DFT results

With r2SCAN+rVV10, we obtain for a Ru atom (bonded to H and 5 C, and to O and 3 Ru of the surface) of intact adsorbed (benzene)(1,3-cyclohexadiene)ruthenium on O(2×2)/Ru(0001) surface with hcp-site O at 1/4 ML coverage (coverage 0.99 per nm²) (remark: partly dissociated, with a bond stretched by over 18%; at best metastable, as a reacted form is lower) a Ru-H bond distance of 1.91 angstrom, a minimum bond distance r_min(Ru–C) of 2.12 angstrom, a length of the longest ruthenium–carbon bond of 2.35 angstrom, a Ru–O(surf) bond length of 2.38 angstrom, a shortest bond length Ru-Ru (to the surface) of 2.56 Å and a longest bond length Ru-Ru (to the surface) of 2.94 Å.